As2Hg3In3PSe3 (space group Cm)
functional: PBEsol
lowest ω_opt(Γ) (< 0 if imaginary): 28.31 cm-1

AuV (space group P4/nmm), in the TiAu lattice
functional: AM05
magnetic moment per atom: 0.34 μB/atom

AlAsInP (space group Pmm2), +1% equibiaxial strain in (001)
functional: r2SCAN
atomic volume: 24.4 Å³/atom

B4N3P (space group Cm), -0.5% equibiaxial strain in (001)
functional: PBEsol
calculated minimum direct band gap: 0.688 eV